{"compound": "Ga₂Al₂P₃As", "space_group": "No. 6", "system": "neutral vacancy on the As sublattice, 32-atom cell", "method": "r2SCAN meta-GGA", "total spin moment ms of the cell [Bohr magnetons]": 1, "highest spin magnetic moment among all atomic sites [Bohr magnetons]": 0.146}
{"compound": "W₄Se₅Te₃", "space_group": "No. 156", "system": "P substitutional on Se (site 3 of 5), 6.67% P", "method": "vdW-DF-C09", "remark": "doubtful", "total spin moment ms of the cell [Bohr magnetons]": 0.440, "highest spin magnetic moment among all atomic sites [Bohr magnetons]": 0.140}
{"compound": "BaYF₅", "space_group": "No. 123", "system": "Gd substitutional on Y, 1 in 4", "method": "PBEsol+SOC", "total spin moment ms of the cell [Bohr magnetons]": 6.955, "highest spin magnetic moment among all atomic sites [Bohr magnetons]": 6.752, "largest absolute orbital contribution to an atom's magnetic moment [Bohr magnetons]": 0.014}
{"compound": "SnZnSe₂", "space_group": "No. 59", "system": "neutral O interstitial defect, 32-atom cell", "method": "DFT (PBEsol)", "remark": "doubtful: the moment doesn't fit the electron count, so bands are partly filled on this k-mesh", "total spin moment ms of the cell [Bohr magnetons]": 0.725, "highest spin magnetic moment among all atomic sites [Bohr magnetons]": 0.064}
{"compound": "Al3P2As", "space_group": "P-4m2", "system": "Pb substituting for Al (site 4 of 4), 1 in 24", "method": "HLE16", "remark": "doubtful", "total spin moment ms of the cell [Bohr magnetons]": 0.118, "highest spin magnetic moment among all atomic sites [Bohr magnetons]": 0.013}
{"compound": "HNiOCl", "space_group": "No. 8", "system": "Pd substitutional on Ni, 1 in 9", "method": "BEEF-vdW", "total spin moment ms of the cell [Bohr magnetons]": 14, "highest spin magnetic moment among all atomic sites [Bohr magnetons]": 1.529}
{"compound": "PH₄I", "space_group": "No. 129", "system": "Si substitutional on P, 1 in 8", "method": "PBEsol+D3(BJ)", "remark": "doubtful: the moment doesn't fit the electron count, so bands are partly filled on this k-mesh", "total spin moment ms of the cell [Bohr magnetons]": 0.843, "highest spin magnetic moment among all atomic sites [Bohr magnetons]": 0.088}
{"compound": "RbAlS₂", "space_group": "No. 40", "system": "neutral vacancy on the Al sublattice, 48-atom cell", "method": "r2SCAN meta-GGA", "total spin moment ms of the cell [Bohr magnetons]": 1, "highest spin magnetic moment among all atomic sites [Bohr magnetons]": 0.175}
{"compound": "rhombohedral LaNiO₃", "system": "Ru substitutional on Ni, 12.5% Ru", "method": "HSE06 hybrid DFT", "total spin moment ms of the cell [Bohr magnetons]": 12, "highest spin magnetic moment among all atomic sites [Bohr magnetons]": 1.840}
{"compound": "Ni2Mo3O8", "space_group": "P63mc", "system": "neutral O vacancy (next to 3 Mo), 26-atom cell", "method": "r2SCAN+rVV10", "total spin moment ms of the cell [Bohr magnetons]": 8, "highest spin magnetic moment among all atomic sites [Bohr magnetons]": 1.663}
{"compound": "CsAlSe₂", "space_group": "No. 40", "system": "Pb substitutional on Al, 1 in 8", "method": "DFT (PBEsol)", "total spin moment ms of the cell [Bohr magnetons]": 1, "highest spin magnetic moment among all atomic sites [Bohr magnetons]": 0.193}
{"compound": "chalcopyrite MgGeAs₂", "system": "Cl substitutional on As, 1 in 16", "method": "DFT (PBEsol)", "remark": "doubtful: the moment doesn't fit the electron count, so bands are partly filled on this k-mesh", "total spin moment ms of the cell [Bohr magnetons]": 1.698, "highest spin magnetic moment among all atomic sites [Bohr magnetons]": 0.185}
{"compound": "VPd₁₂Ag₃", "space_group": "No. 123", "system": "neutral vanadium-on-Ag antisite defect (site 1 of 2), 32-atom cell", "method": "DFT (PBEsol)", "remark": "doubtful", "total spin moment ms of the cell [Bohr magnetons]": 0.725}
{"compound": "Rh₃Co₄", "space_group": "No. 160", "system": "Ru substitutional on Co (site 3 of 4), 25% Ru", "method": "DFT (PBEsol)", "remark": "doubtful: two programs disagree under PBEsol", "total spin moment ms of the cell [Bohr magnetons]": 4.855}
{"compound": "CsNiF3", "space_group": "R3m", "system": "Sb substituting for Ni (site 1 of 2), 1 in 6", "method": "AM05", "remark": "doubtful: the moment doesn't fit the electron count, so bands are partly filled on this k-mesh", "total spin moment ms of the cell [Bohr magnetons]": 1.999, "highest spin magnetic moment among all atomic sites [Bohr magnetons]": 1.629}
{"compound": "chalcopyrite CuAlSe2", "space_group": "I-42d", "system": "Pt substituting for Cu, 1 in 8", "method": "vdW-DF-cx", "total spin moment ms of the cell [Bohr magnetons]": 0.982, "highest spin magnetic moment among all atomic sites [Bohr magnetons]": 0.463}